Calculated properties

The etch step (*N)SiF3 + H2O(g) → *NH + SiF3(OH)(g) (H2O breaking the last Si-N back bond; once the site has reacted with 2 HF; the site also has a dative bond to *NH2) on amorphous Si3N4 with NH2 and NH surface densities of 4.3 and 4.3 nm⁻² (initial d(Si–F) = 1.61, 1.61 and 1.63 Å, d(Si–N) = 1.73 and 2.15 Å at the reacting Si, 1.73 Å bond cleaved, 1.16 nm² supercell) was studied in r2SCAN+rVV10 (remark: one patch of a glass that a learned potential made; one site of one small amorphous model; the surface is metastable, as it has a lower form), where its Hirshfeld charge on the reacting O atom at the transition state equals -0.19 e and its Hirshfeld charge on the reacting H atom at the transition state equals 0.09 e.